Calculated properties

- Rh [Fm-3m, no. 225], B-steps, running along a close-packed direction with triangular microfacets, on the (111) surface, unreconstructed, one layer high, from the vicinal (331) surface with terraces 5.4 Å wide: RPBE on rescaled PBEsol geometries (remark: the same calculation in r2SCAN+rVV10 missed its lab check) formation energy per step-edge period 414 meV, step energy per unit length 152.3 meV/Å
- RuAl [Pm-3m, no. 221], step along [011] on the Al-terminated (100) surface, unreconstructed, one layer high, from the vicinal (3 -1 1) surface with terraces 6.3 Å wide, lowest-energy edge termination in PBEsol at midway chemical potentials, whose least coordinated atom is Al with 6 neighbours, stoichiometric: RPBE on rescaled PBEsol geometries (remark: the same calculation in r2SCAN+rVV10 missed its lab check) formation energy per step-edge period 1196 meV, step energy per unit length 280.0 meV/Å
- Mo [Im-3m, no. 229], surface step with line direction [1-11] on the (110) plane, unreconstructed, one layer high, from the vicinal (6 5 -1) surface with terraces 14.1 Å wide: r2SCAN+rVV10 on rescaled PBEsol geometries (remark: this method missed its lab check) formation energy per step-edge period 486 meV, step energy per unit length 178.1 meV/Å
- NiSi2, B-steps, running along a close-packed direction with triangular microfacets, on the (111) surface, fluorite structure, unreconstructed, terrace ending in a whole Si-Ni-Si layer, one layer high, from the vicinal (110) surface with terraces 4.4 Å wide, third lowest-energy edge termination in PBEsol at midway chemical potentials, whose least coordinated atom is Si with 3 neighbours, with 1 more Si atom per period than the crystal and its terraces would have: GGA-PBEsol (remark: the same calculation in r2SCAN+rVV10 missed its lab check) formation energy per step period at the center of the chemical potential range bounded by the pure elements 1453 meV, step energy per unit length at chemical potentials midway between the pure-element limits 381.2 meV/Å, formation energy per step period at the chemical potential of elemental nickel 1791 meV, formation energy per step period at the chemical potential of elemental silicon 1115 meV
- W [Im-3m, no. 229], surface step with line direction [1-10] on the (110) plane, unreconstructed, one layer high, from the vicinal (3 3 -2) surface with terraces 4.7 Å wide: RPBE on rescaled PBEsol geometries (remark: the same calculation in r2SCAN+rVV10 missed its lab check) formation energy per step-edge period 906 meV, step energy per unit length 200.4 meV/Å
- Ta [Im-3m, no. 229], surface step with line direction [1-11] on the (110) plane, unreconstructed, one layer high, from the vicinal (3 2 -1) surface with terraces 6.7 Å wide: LDA on rescaled PBEsol geometries (remark: the same calculation in r2SCAN+rVV10 missed its lab check) formation energy per step-edge period 538 meV, step energy per unit length 190.7 meV/Å
- NiAl [Pm-3m, no. 221], surface step with line direction [001] on the (110) plane, unreconstructed, one layer high, from the vicinal (210) surface with terraces 6.1 Å wide, lowest-energy edge termination in PBEsol at midway chemical potentials, whose least coordinated atom is Al with 8 neighbours, with 0.5 more Al atoms per period than the crystal and its terraces would have: RPBE on rescaled PBEsol geometries (remark: the same calculation in r2SCAN+rVV10 missed its lab check) formation energy per step period at the center of the chemical potential range bounded by the pure elements 340 meV, step energy per unit length at chemical potentials midway between the pure-element limits 116.5 meV/Å, formation energy per step period at the chemical potential of elemental nickel 662 meV, formation energy per step period at the chemical potential of elemental aluminum 18 meV
- Ru [P6_3/mmc, no. 194], surface step with line direction [-12-10] on the (10-10) plane, unreconstructed, terrace ending in a close pair of planes, one layer high, from the vicinal (20-21) surface with terraces 8.5 Å wide, second lowest-energy edge termination in PBEsol, whose least coordinated atom is Ru with 6 neighbours: GGA-PBEsol (remark: the same calculation in r2SCAN+rVV10 missed its lab check) formation energy per step-edge period 783 meV, step energy per unit length 291.5 meV/Å
- Cu [Fm-3m, no. 225], open [11-2] step on the (111) surface, unreconstructed, one layer high, from the vicinal (354) surface with terraces 10.1 Å wide: r2SCAN+rVV10 on rescaled PBEsol geometries (remark: this method missed its lab check) formation energy per step-edge period 634 meV, step energy per unit length 145.0 meV/Å
- Al [Fm-3m, no. 225], surface step with line direction [010] on the (100) plane, unreconstructed, one layer high, from the vicinal (401) surface with terraces 8.0 Å wide: RPBE on rescaled PBEsol geometries (remark: the same calculation in r2SCAN+rVV10 missed its lab check; not converged with the slab's thickness or the k-mesh) formation energy per step-edge period 182 meV, step energy per unit length 44.9 meV/Å
- CoSi2, {100}-microfaceted close-packed step (A step) on the (111) surface, fluorite structure, unreconstructed, terrace ending in a whole Si-Co-Si layer, one layer high, from the vicinal (223) surface with terraces 15.2 Å wide, third lowest-energy edge termination in PBEsol at midway chemical potentials, whose least coordinated atom is Co with 4 neighbours, with 1 fewer Si atom per period than the crystal and its terraces would have: r2SCAN+rVV10 on rescaled PBEsol geometries (remark: this method missed its lab check) formation energy per step period at the center of the chemical potential range bounded by the pure elements 1566 meV, step energy per unit length at chemical potentials midway between the pure-element limits 417.4 meV/Å, formation energy per step period at the chemical potential of elemental cobalt 1242 meV, formation energy per step period at the chemical potential of elemental silicon 1891 meV
- MoSi2, surface step with line direction [3-31] on the (110) plane, C11b structure, unreconstructed, one layer high, from the vicinal (3 2 -3) surface with terraces 5.6 Å wide: RPBE on rescaled PBEsol geometries (remark: the same calculation in r2SCAN+rVV10 missed its lab check) formation energy per step-edge period 947 meV, step energy per unit length 119.7 meV/Å
- Pb [Fm-3m, no. 225], B-steps, running along a close-packed direction with triangular microfacets, on the (111) surface, unreconstructed, one layer high, from the vicinal (332) surface with terraces 16.1 Å wide: r2SCAN+rVV10 on rescaled PBEsol geometries (remark: this method missed its lab check; not converged with the slab's thickness or the k-mesh) formation energy per step-edge period 110 meV, step energy per unit length 31.4 meV/Å
- Al3Sc, open [11-2] step on the (111) surface, L12 structure, unreconstructed, one layer high, from the vicinal (243) surface with terraces 8.6 Å wide, second lowest-energy edge termination in PBEsol at midway chemical potentials, whose least coordinated atom is Al with 6 neighbours, with 0.33 fewer Sc atoms per period than the crystal and its terraces would have: RPBE on rescaled PBEsol geometries (remark: the same calculation in r2SCAN+rVV10 missed its lab check) formation energy per step period at the center of the chemical potential range bounded by the pure elements 1418 meV, step energy per unit length at chemical potentials midway between the pure-element limits 140.0 meV/Å, formation energy per step period at the chemical potential of elemental aluminum 1129 meV, formation energy per step period at the chemical potential of elemental scandium 1708 meV
- Ir [Fm-3m, no. 225], {100}-microfaceted close-packed step (A step) on the (111) surface, unreconstructed, one layer high, from the vicinal (112) surface with terraces 6.3 Å wide: r2SCAN+rVV10 on rescaled PBEsol geometries (remark: this method missed its lab check) formation energy per step-edge period 742 meV, step energy per unit length 272.7 meV/Å
- Pt [Fm-3m, no. 225], B-steps, running along a close-packed direction with triangular microfacets, on the (111) surface, unreconstructed, one layer high, from the vicinal (775) surface with terraces 15.2 Å wide: LDA on rescaled PBEsol geometries (remark: the same calculation in r2SCAN+rVV10 missed its lab check) formation energy per step-edge period 303 meV, step energy per unit length 110.0 meV/Å
- TiN [Fm-3m, no. 225], open ledge along [11-2] on the (111) surface terminated by the N layer, unreconstructed, one layer high, from the vicinal (153) surface with terraces 4.5 Å wide, lowest-energy edge termination in PBEsol at midway chemical potentials, whose least coordinated atom is N with 3 neighbours, with 1 fewer N atom per period than the crystal and its terraces would have: RPBE on rescaled PBEsol geometries (remark: the same calculation in r2SCAN+rVV10 missed its lab check; the unreconstructed terrace may be unstable against steps) formation energy per step period at the center of the chemical potential range bounded by the pure elements -992 meV, step energy per unit length at chemical potentials midway between the pure-element limits -189.2 meV/Å, formation energy per step period at the chemical potential of elemental titanium -2526 meV, formation energy per step period at the chemical potential of elemental nitrogen 542 meV
- WSi2, surface step with line direction [1-10] on the (110) plane, C11b structure, unreconstructed, one layer high, from the vicinal (3 3 -2) surface with terraces 11.7 Å wide, third lowest-energy edge termination in PBEsol at midway chemical potentials, whose least coordinated atom is W with 5 neighbours, with 1 fewer Si atom per period than the crystal and its terraces would have: GGA-PBEsol (remark: the same calculation in r2SCAN+rVV10 missed its lab check; the unreconstructed terrace may be unstable against steps) formation energy per step period at the center of the chemical potential range bounded by the pure elements 1856 meV, step energy per unit length at chemical potentials midway between the pure-element limits 409.5 meV/Å, formation energy per step period at the chemical potential of elemental tungsten 1520 meV, formation energy per step period at the chemical potential of elemental silicon 2191 meV